| compound | case | method | remark | deformation energy of the surface [eV] | deformation energy of the adsorbate [eV] | interaction energy of the deformed adsorbate and surface [eV] | nonlocal dispersion term of the adsorption energy [eV] |
|---|---|---|---|---|---|---|---|
| pyridine adsorbed on fluorinated monoclinic HfO2(-111), with 18.3 F per nm² | undissociated, 0.76 molecules/nm² | r²SCAN+rVV10 | the surface is metastable, as it has a lower form; a bond of the surface opens | 0.78 | 0.03 | -2.26 | -0.40 |